Computed values

| Formula | Space group | Case | Theory | Result |
|---|---|---|---|---|
| TaWS2Se2 | P3m1 | - | LDA | density of states within about 0.2 eV of the Fermi level 0.433 states/eV per atom |
| EuZn2Ge2 | P4/nmm | +1.5% shear strain between [110] and [001] | PBE | mean distance to the nearest neighbour 2.677 Å; shortest distance from Eu to its first shell of neighbours 3.300 Å; longest distance from Eu to its first shell of neighbours 3.463 Å |